When MgBeSn2P4 [I-4, no. 82] is calculated with r²SCANh, the E_f is -0.34 eV per atom.